Simulation summary

Q: What does r2SCAN give for Zr substituting for Nb (site 4 of 4) in Ta2Nb4AsP5 (space group Imm2) (25% Zr)?
A: The lattice constant a is 3.376 Å, the lattice constant b is 3.364 Å, the lattice constant c is 35.08 Å, the mean distance from the doped site to its 6 nearest neighbours is 2.637 Å and the change in volume per atom is 2.784 %.

Q: What does PET-OMat-S (machine-learned potential) give for VTa2C3 (space group #71) (remark: without LO-TO splitting)?
A: The top optical phonon is 689 cm⁻¹.

Q: What does PBEsol give for a Si atom occupying an Al lattice site (site 2 of 2) in Al2NiNb (space group #119) (1/18 substitution)?
A: The lattice constant a is 3.766 Å, the lattice constant c is 8.087 Å, the mean distance from the doped site to its 12 nearest neighbours is 2.712 Å and the change in volume per atom is -0.480 %.

Q: What does LDA give for a Ga atom occupying a Sn lattice site (site 1 of 2) in ordered Sn0.75Ge0.25O2 (space group #71) (1/6 substitution) (remark: doubtful)?
A: The net spin moment of the cell is 0.000 μB and the largest spin moment on one atom is 0.000 μB.

Q: What does PBEsol+D3(BJ) give for a neutral S vacancy in In2SeS (space group P-3m1) (32-atom cell, from the pure elements) (remark: doubtful: it includes the strain energy of another functional's geometry)?
A: The defect formation energy is 2.77 eV.

Task: estimate the SCAN result for rock-salt BaSe (110) (space group #225) (6.9 Å thick film) (remark: doubtful: it includes the strain energy of another functional's geometry).
Answer: surface energy 0.74 J/m²

Task: estimate the r2SCAN result for MgCaGe2Si2 (11-20) (space group #160) (3.8 Å thick film).
Answer: electron affinity 4.03 eV

Q: What does PW91 give for PdPtGeSi (100) (space group #31) (3.6 Å thick film) (remark: doubtful: it includes the strain energy of another functional's geometry)?
A: The surface energy is 0.87 J/m².

Task: estimate the r2SCAN result for Pb substituting for Sc in zinc-blende ScN (space group F-43m) (1 in 16).
Answer: substitution energy 5.76 eV

Task: estimate the r2SCAN result for neutral interstitial Sb in PbSb2O6-type SrSb2O6 (27-atom cell, chemical potentials of the pure elements) (remark: doubtful: it includes the strain energy of another functional's geometry).
Answer: defect formation energy 3.90 eV

Task: estimate the CHGNet 0.3.0 (machine-learned potential) result for CdPt2Sr2 (100) (space group #71) (6.8 Å thick film).
Answer: surface energy 0.57 J/m²

Task: estimate the PBE result for SrCaSTe (space group R3m).
Answer: energy of formation -1.87 eV per atom

Task: estimate the PBE result for Ti4CN (100) (space group #65) (3.5 Å thick film).
Answer: mean distance to the nearest neighbour 2.043 Å, distance between the film's outermost nuclei 2.577 Å and shortest distance between two atoms 2.011 Å

Task: estimate the PBEsol result for MoW2GeSi5 (010) (space group #8) (6.8 Å thick film).
Answer: surface energy 2.40 J/m²

Q: What does r2SCAN+D3(BJ) give for a sheet of Sn3Se2S4 (space group P-1) (1 layer)?
A: The cleavage energy is 0.28 J/m².

Task: estimate the rigid-ion Morse (force field) result for the (010) surface of Sc2TiSiO7 (space group Cm) (8.7 Å film).
Answer: surface energy 1.52 J/m²